r2SCAN predicts that a TaC/InP(100) stack has an interfacial energy γ of 1.09 J/m^2.